Calculations on an In atom (neighbours O at 2.12, 2.14, 2.14, 2.16, 2.22 and 2.43 Å; nearest metal Ga at 3.09 Å; 3.91 Å from the defect) at interstitial H (charge +1; as a hydroxyl; nearest metals Ga at 2.5 Å, Ga at 2.6 Å, In at 2.8 Å, Ga at 2.8 Å and Ga at 2.8 Å) in amorphous In-Ga oxide (In:Ga = 1:5) with HSE06 on r2SCAN geometries (remark: such values missed their lab check, which had only other elements; a learned potential made the glass; includes a lasting rearrangement of the glass) yield a ¹¹⁵In NMR quadrupolar coupling parameter C_Q of 296 MHz and an electric field gradient asymmetry parameter of 0.02.

With DFT (r2SCAN), we obtain for a single C atom inserted into amorphous W2C (one supercell, top saddle on the easiest periodic (endless) path, surrounded by W at 1.92, 1.92, 2.07, 2.13 Å, no zero-point energy) (remark: not checked against measurements; an unconverged hop may be higher; exchange with the host's own atoms wasn't searched, and may be easier; for H in metallic glasses such barriers are mostly above the measured ones; a learned potential made the glass) an activation energy of permeability per atom relative to diamond of 2.49 eV and an E_a for diffusion of 2.30 eV.

With PBE0-D3(BJ) on r2SCAN+rVV10 geometries, we obtain for the reaction Si-N + CH3OH → Si-OCH3 + H-N of one molecule with one Si-N bond in SiOCN glass (H atomic fraction 11%, model stoichiometry Si40O40N18C10H14) (average of 3 typical bonds) (remark: barely checked against measurements; the glass is a bond-switching model; probably about 0.2 eV too low, to judge by coupled cluster on molecules; at some sites the attacked bond doesn't fully break; at some sites a higher saddle may lie on the way) a reaction barrier measured from the free molecule and the empty glass of 2.08 eV and a transition-state energy above the molecule's lowest state beside the bond of 2.44 eV.

Calculations on gaseous ClF5 (name: chlorine pentafluoride) with G0W0@ωB97X-D3(BJ)//ωB97X-D3(BJ) (remark: not checked against measurements) yield an IE of occupied level 7, numbered from the top with degenerate levels merged of 21.9 eV, an IE of occupied level 8, numbered from the top with degenerate levels merged of 22.1 eV, an IE of occupied level 9, numbered from the top with degenerate levels merged of 29.1 eV, an IE of occupied level 10, numbered from the top with degenerate levels merged of 37.5 eV and an IE of occupied level 11, numbered from the top with degenerate levels merged of 38.6 eV.

Calculations on a Vac_N-C_B pair in hexagonal boron nitride (at the measured lattice, charge +1, spin 1/2, about C2v symmetry, nucleus: N with 3 B at 1.42 to 1.45 Å, 4.03 Å from the atom with the most spin, mean of 2 alike) with DD-PBE0 on HSE06 geometries yield an isotropic part of the nitrogen-14 hyperfine tensor of 10.6 MHz, a ¹⁴N dipolar HFCC A_dip (A∥ = A_iso + 2A_dip) of 1.51 MHz, a ¹⁴N NQCC of -0.36 MHz and a Voronoi spin population of the atom of 0.020 electrons.

Calculations on an Al atom (bonded to 3 Cl, and to N of the surface) of intact adsorbed AlCl3 on amorphous Si3N4 terminated with 4.3 F and 4.3 NH per nm² (0.86 nm⁻² coverage) with HSE06 ΔSCF on r2SCAN+rVV10 geometries (remark: its lab check passed, but had no case like this; one small patch, and a learned potential made the glass; the surface is metastable, as it has a lower form; its calibration, in a metal, may not carry over) yield an Al 2p3/2 core-level binding energy (CLBE, from the surface's pre-adsorption vacuum level, aligned to one measured peak) of 79.56 eV.

With optB86b-vdW on r2SCAN geometries, we obtain for vacancy-assisted molybdenum migration in hafnium diboride (space group P6/mmm, No. 191) (on the Hf sublattice, in a pair with one Hf vacancy) a transition-state molybdenum magnetic moment of 0.13 Bohr magnetons.

Calculations on a Ge atom (bonded to 2 Si at 2.35 to 2.41 Å and 1 Ge at 2.42 Å; 0.0 Å from the defect's centre; 1.4 Å into the Si0.75Ge0.25 from the interface) at a Ge dangling bond (backed by two Si and one Ge) (charge 0; spin moment 1 μB; 1.4 Å into the Si0.75Ge0.25 from the interface) in a stack of SiO2 on unstrained Si0.75Ge0.25(001) with hybrid DFT (HSE06) (remark: one small model of the interface; the alloy is an ordered stand-in) yield a ground-state intrinsic atomic orbital charge q_IAO of Ge of -0.04 e.